First-principles data

[detailed balance with unit sticking on rev-vdW-DF2] CH₃NHCH₂CH₂N(CH₃)CH₃ adsorbed on the (100) facet of NiAl with Al as the terminating layer (remark: this method missed its lab check on binding energies): log10 of the desorption rate constant in s⁻¹ (200 °C) = -1.3, log10 of the desorption rate constant in s⁻¹ (300 °C) = 2.4, log10 of the desorption rate constant in s⁻¹ (400 °C) = 4.9
[detailed balance with unit sticking on rev-vdW-DF2] CH(CH₂CH₃)CH₂CH₂CH₂CH₂ ring adsorbed on Rh(100) (remark: this method missed its lab check on binding energies): log10 of the desorption rate constant in s⁻¹ (200 °C) = 7.1, log10 of the desorption rate constant in s⁻¹ (300 °C) = 8.8, log10 of the desorption rate constant in s⁻¹ (400 °C) = 9.9